r2SCAN+rVV10 predicts that monoclinic AlGa$_{2}$InO$_{6}$(110) (C2/c) (remark: about 0.6 eV more on a face of like energy) has a semi-local DFT electron affinity (EA) of 4.39 eV and an ionization potential (semilocal DFT) of 7.14 eV. r2SCAN+rVV10 gives the (0001) surface of Cu3PO4 (P-3m1) a semi-local DFT electron affinity (EA) of 4.35 eV and an ionization potential (semilocal DFT) of 4.99 eV. r2SCAN+rVV10 predicts that monoclinic Cd$_{6}$ZnS$_{7}$HCl(010) (Cm) has a semi-local DFT electron affinity (EA) of 4.26 eV and an ionization potential (semilocal DFT) of 6.05 eV. r2SCAN+rVV10 gives monoclinic TiCu$_{2}$BaS$_{4}$(010) (P2$_{1}$/c) a semi-local DFT electron affinity (EA) of 2.79 eV and an ionization potential (semilocal DFT) of 4.43 eV. r2SCAN+rVV10 gives the (110) surface of CsAt (Pm-3m) a semi-local DFT electron affinity (EA) of 1.57 eV and an ionization potential (semilocal DFT) of 5.14 eV. r2SCAN+rVV10 gives triclinic Nb$_{2}$GdO$_{6}$(112) (P-1) a semi-local DFT electron affinity (EA) of 3.15 eV and an ionization potential (semilocal DFT) of 3.66 eV. r2SCAN+rVV10 predicts that tetragonal Al$_{2}$Ga$_{2}$Zn$_{15}$HgS$_{16}$Cl$_{12}$(001) (P-4) has a semi-local DFT electron affinity (EA) of 4.19 eV and an ionization potential (semilocal DFT) of 6.25 eV. r2SCAN+rVV10 predicts that monoclinic SiTeS(100) (P2$_{1}$/c) has a semi-local DFT electron affinity (EA) of 3.62 eV and an ionization potential (semilocal DFT) of 5.60 eV.